Calculated properties

## Ga₅CuZr (P4/mmm)
PET-OMat-S (machine-learned potential) results
minimum optical phonon frequency ω_min at the Γ point (imaginary modes negative): 74.41 cm-1

## SnNiSb (Pmn2₁)
r2SCAN+rVV10 results
electronic DOS in a window of about ±0.2 eV centered on the Fermi energy: 0.275 states/eV per atom

## WAlYO₆ (P312)
r²SCAN results
εs: 22.6

## Mg₂Cd₂SeS₃ (C2)
GGA-PBEsol results
remark: without LO-TO splitting
highest optical phonon frequency at Γ: 345 cm-1